Calculated properties

L12 Pd$_3$Sn was studied in r²SCAN, for the best-conducting or the mean polarisation, where its energy of the lowest-lying plasmon mode for the most conducting or the mean polarization equals 21.37 eV.